{"compound": "monoclinic TiHf2S6", "space_group": "C2/m, monoclinic", "system": "2D slab, 2 layers thick", "method": "DFT (LDA)", "electron affinity [eV]": 5.85}
{"compound": "diamond-cubic Ge(111) slab", "space_group": "Fd-3m, cubic", "system": "slab thickness 16.3 Å, H-passivated", "method": "DFT (LDA)", "electron affinity [eV]": 4.17}
{"compound": "tetragonal ordered Cs0.5K0.5F(110) slab", "space_group": "P4/mmm, tetragonal", "system": "11.4 Å thick", "method": "DFT-r2SCAN", "electron affinity [eV]": 0.31}
{"compound": "LiGaSe2", "system": "(11-20) film, about 8 Å thick (on the ordered crystal's own axes), with Te for the outermost Se", "method": "DFT-HSE06", "electron affinity [eV]": 4.14}
{"compound": "LaYO3", "space_group": "P3m1", "system": "(11-20) surface, 3.8 Å film", "method": "DFT-PBEsol", "electron affinity [eV]": 1.49}
{"compound": "trigonal AlScP2(11-20) slab", "space_group": "P3m1, trigonal", "system": "4.0 Å thick", "method": "DFT-PBEsol", "electron affinity [eV]": 3.62}
{"compound": "tetragonal ordered Ge0.5Si0.5C(110) slab", "space_group": "I-42d, tetragonal", "system": "slab thickness 9.5 Å, H-passivated", "method": "DFT-PBE", "electron affinity [eV]": 2.63}
{"compound": "wurtzite ZnO", "space_group": "P63mc", "system": "(10-10) surface, 8.5 Å film", "method": "PBE+D4", "electron affinity [eV]": 4.83, "lab value": "electron affinity 4.6 eV (single crystal, (10-10) face, sputtered and annealed, extrapolated to time zero after annealing, ARUPS)"}
{"compound": "WMo2S6", "space_group": "Cm", "system": "sheet, 1 layer", "method": "optB88-vdW", "electron affinity [eV]": 4.24}
{"compound": "wurtzite ZnS(10-10) slab", "space_group": "P6_3mc, hexagonal", "system": "13.1 Å thick", "method": "DFT (LDA)", "electron affinity [eV]": 4.11, "lab value": "ZnS (cubic, F-43m): electron affinity 3.9 eV (298 K)"}
{"compound": "monoclinic ordered Hf0.5Zr0.5S2(010) slab", "space_group": "P2_1/m, monoclinic", "system": "7.5 Å thick", "method": "DFT-PBEsol", "electron affinity [eV]": 4.49}
{"compound": "GeSiO4", "space_group": "P21/c", "system": "(010) surface, 6.6 Å film", "method": "HSE06@PBE", "electron affinity [eV]": 5.21}
{"compound": "orthorhombic ZnHgCdTe3(100) slab", "space_group": "Imm2, orthorhombic", "system": "6.7 Å thick", "method": "RPBE", "electron affinity [eV]": 3.41}
{"compound": "Y2O3", "system": "thin (0001)-oriented layer, roughly 10 Å in thickness, outermost Y sites occupied by Al", "method": "DFT-PBEsol", "electron affinity [eV]": 2.20}
{"compound": "SiO2", "system": "thin (110)-oriented layer, around 12 Å in thickness", "method": "PBE0@PBE", "electron affinity [eV]": 3.00}
{"compound": "alpha-PbO2-type GeO2(010) slab", "system": "8.1 Å thick", "method": "DFT-PBE", "electron affinity [eV]": 6.45}
{"compound": "zinc-blende AlSb(110) slab", "system": "8.8 Å thick", "method": "DFT (LDA)", "electron affinity [eV]": 4.29, "lab value": "electron affinity 3.65 eV (single crystal, (110) face, photoelectric threshold minus gap)"}
{"compound": "trigonal GaIn2N3(11-20) slab", "space_group": "P3m1, trigonal", "system": "3.4 Å thick", "method": "DFT-PBE", "electron affinity [eV]": 4.12}
{"compound": "trigonal AlBN2(11-20) slab", "space_group": "P3m1, trigonal", "system": "5.7 Å thick", "method": "PBE0@PBE", "electron affinity [eV]": 2.17}
{"compound": "trigonal Ga2NAs(11-20) slab", "space_group": "P3m1, trigonal", "system": "3.6 Å thick", "method": "DFT-PBEsol", "electron affinity [eV]": 3.29}
{"compound": "monoclinic ordered GeSe0.5Te0.5(010) slab", "space_group": "Cm, monoclinic", "system": "4.0 Å thick", "method": "DFT-r2SCAN", "electron affinity [eV]": 4.03}
{"compound": "MgO", "space_group": "P42/mnm", "system": "(100) surface, 13.9 Å film", "method": "AM05", "electron affinity [eV]": 2.28, "lab value": "MgO (rocksalt, Fm-3m): electron affinity 0.85 eV (300 K)"}
{"compound": "YAlO3", "space_group": "R-3c", "system": "(11-20) surface, 5.3 Å film", "method": "WC", "electron affinity [eV]": 2.09}
{"compound": "tetragonal Sn2CdBeP4(100) slab", "space_group": "I-4, tetragonal", "system": "11.3 Å thick", "method": "DFT-PBE", "electron affinity [eV]": 4.01}